DFT results

crystal  system  theory  remark  result
α-quartz SiO2(0001) with 9.7 F per nm²  etch step (*O)2SiF2 + ClF3(g) → (*O)SiF3 + *OClF2 (ClF3 breaking the Si-O back bond), A = 1.44 nm² per surface cell  r2SCAN+rVV10  -  TS Bader partial charge on the reacting O atom -1.45 e; TS Bader partial charge on the reacting Si atom 3.38 e; TS Bader partial charge on the reacting Cl atom 1.31 e; TS Bader partial charge on the reacting F atom -0.80 e
amorphous Al2O3 with 7.2 OH per nm²  reaction O-H* + MoCl5 → O-MoCl4* + HCl at a full inhibitor layer of (dimethylamino)trimethylsilane (bound by SiMe3(NMe2) + H* → SiC3H9* + C2H7N; 2.7 per nm²), 1.11 nm² cell  r2SCAN+rVV10  one patch of a glass that a learned potential made; the slab has a lower form  partial charge of the reacting O atom at the transition state from Bader analysis -1.08 e; partial charge of the reacting H atom at the transition state from Bader analysis 0.47 e; partial charge of the reacting Mo atom at the transition state from Bader analysis 2.21 e; partial charge of the reacting Cl atom at the transition state from Bader analysis -0.47 e